DFT results

r2SCAN predicts that Nb5As4Se in P-6m2 (spin-orbit: if heavy) has a r2SCAN square-wire resistivity ρ (w = 8 nm, T = 300 K, any SOC correction included) of 38.1 micro-ohm cm.

r²SCAN+U, at 300 K with vibrations predicts that TiTaO4 in P21/c has a mean atomic volume at T = 300 K including lattice vibrations from r2SCAN with a Hubbard U correction of 11.51 Å^3/atom.

r2SCAN gives CuBa in P6_3/mmc, #194 a magnetic moment of 0.00 μ_B/atom.

Boltzmann equation in PET-OMat, on a structure that the potential relaxed and DFT didn't predicts that TaFeO4 in I4_1md, #109 (temperature: 300) has a mean phonon thermal conductivity κph at 300 K from the Peierls-Boltzmann equation with a learned interatomic potential of 7.29 W/(m·K), a lattice contribution to the thermal conductivity at 300 K, maximum over all directions (Boltzmann transport, machine-learnt potential) of 9.02 W/(m·K), a lowest principal lattice thermal conductivity (LTC) at 300 K from a phonon BTE calculation with a machine learning potential (MLP) of 6.43 W/(m·K), a lattice thermal conductivity anisotropy ratio κ_max/κ_min at 300 K (BTE, machine-learned potential) of 1.40, an isotropic average of κl at 300 K in the absence of isotopic disorder (MLFF-based Boltzmann transport calculation) of 7.30 W/(m·K) and a mean ratio of phonon linewidth to phonon frequency at 300 K from the Boltzmann equation with MLIP force constants of 2.58 %.

r2SCAN predicts that Ni2CoFe in Pmmn, #59 has an E_form of -0.08 eV per atom.

r²SCAN+rVV10 gives InTe3(210) in Im-3m, #229 a specific surface energy of 0.33 J m⁻².

r²SCAN+rVV10 gives Cu2Se in P21/c a crystal density of 7.02 g cm⁻³, an energy relative to competing phases of 28 meV/atom and a cohesive energy Ec of 3.78 eV per atom. When Cu2Se (cubic, Fm-3m) is measured, the density is 6.749 g/cm³ (303 K). When Cu2Se (phase not stated) is measured, the cohesive energy is 3.34 eV per atom (heats of formation).

r2SCAN predicts that ZrHfO4 in Cmmm, #65 (temperature: 300, grain: 20) has a c-axis lattice thermal conductivity at 300 K from the Boltzmann transport equation with r2SCAN of 27.52 W/(m·K).

r2SCAN predicts that AuRa2P in Fm-3m, #225 has a crystal density of 8.52 g cm⁻³, an energy relative to competing phases of 29 meV/atom and a cohesive energy Ec of 3.37 eV per atom.

r²SCAN+U gives VNbSr2O6 in I4/m, #87 a crystal density of 5.54 g cm⁻³ and an energy relative to competing phases of -67 meV/atom.

r2SCAN gives AlGaBiYO6(001) in P2_1, #4 a specific surface energy of 0.83 J m⁻².

r²SCAN+rVV10 predicts that CuLa2SbSe4S in Pnma, #62 (remark: without LO-TO splitting) has a top zone-centre optical mode of 319 cm^-1.